Simulation summary

hydroxylated monoclinic HfO2 (001) facet with 7.6 μ-OH groups per nm², Sn atom (in C8H25N4Sn; bonded to 4 N, and to 2 O of the surface) of reacted Sn(NMe2)4 (turned into C8H25N4Sn (with H from the slab, on Hf and O)), surface concentration Γ = 0.95 nm⁻²
functional: PBEsol ΔSCF on r2SCAN+rVV10 geometries
remark: its lab check passed, but had no case like this; its calibration, in a metal, may not carry over; other products may be lower
binding energy Eb of the tin 3d5/2 level with respect to the vacuum level of the surface without adsorbates (calibrated to one measured line): 491.36 eV